Simulation summary

## trigonal Sn₂CuNi₈In (space group P3m1), using the PdNi₈CuSn₂ cell parameters
mBEEF results
density of electronic states g(E) within roughly 0.4 eV on either side of the Fermi level: 0.763 states/eV per atom

## NbGeC2 (space group P3m1), +1% biaxial strain in the (0001) plane
r2SCAN results
density of electronic states g(E) within roughly 0.4 eV on either side of the Fermi level: 0.301 states/eV per atom
ΔE vs. the undeformed cell: 2.879 meV atom⁻¹
mean in-plane stress σ∥ (positive = tensile): 3.667 GPa

## monoclinic Pt₂Ti₂SiGe (space group P2₁/m), external pressure of 8 GPa
PBEsol results
remark: doubtful: the average over energy may be far from the value at the Fermi level itself, and can even change the other way
density of electronic states g(E) within roughly 0.4 eV on either side of the Fermi level: 0.411 states/eV per atom

## MnIr3 (space group I4/mmm), spins parallel
WC results
density of electronic states g(E) within roughly 0.4 eV on either side of the Fermi level: 0.979 states/eV per atom
spin polarization near EF: 16.67 %
largest local spin magnetic moment μ_spin: 2.228 Bohr magnetons

## orthorhombic Ti₅Co₆Ir (space group Cmmm)
r2SCAN+rVV10 results
density of electronic states g(E) within roughly 0.4 eV on either side of the Fermi level: 0.831 states/eV per atom

## trigonal TiTa₂Si₃C₆ (space group P3m1), (112̄0)-plane biaxial strain: +3%, cell clamped out of plane
optB88-vdW results
remark: doubtful: the average over energy may be far from the value at the Fermi level itself, and can even change the other way
density of electronic states g(E) within roughly 0.4 eV on either side of the Fermi level: 0.314 states/eV per atom

## orthorhombic NiGe₂ (space group Cmce), applied [100]–[010] shear of +1.5%
vdW-DF-cx results
density of electronic states g(E) within roughly 0.4 eV on either side of the Fermi level: 0.369 states/eV per atom

## orthorhombic AlHf₇C₂N₂ (space group Pmm2), (001)-plane biaxial strain: +3%, cell clamped out of plane
r2SCAN-L results
density of electronic states g(E) within roughly 0.4 eV on either side of the Fermi level: 0.499 states/eV per atom

## CoIrAl (space group F-43m), spins parallel
rVV10 results
density of electronic states g(E) within roughly 0.4 eV on either side of the Fermi level: 0.822 states/eV per atom
spin polarization near EF: -59.71 %
largest local spin magnetic moment μ_spin: 1.792 Bohr magnetons

## monoclinic GaIn₅NAs₅ (space group Cm), external pressure of 4 GPa
LAK results
density of electronic states g(E) within roughly 0.4 eV on either side of the Fermi level: 0.071 states/eV per atom

## tetragonal Zn₂MnBa₂As₂O₂ (space group I4/mmm), ferromagnetic configuration
WC results
density of electronic states g(E) within roughly 0.4 eV on either side of the Fermi level: 0.290 states/eV per atom
spin polarization near EF: -66.56 %
largest local spin magnetic moment μ_spin: 3.818 Bohr magnetons

## hexagonal Pb₃Ti₅ (space group P6₃/mcm), ε_[0001] = +2.4%, uniaxial
HSE06 results
density of electronic states g(E) within roughly 0.4 eV on either side of the Fermi level: 0.527 states/eV per atom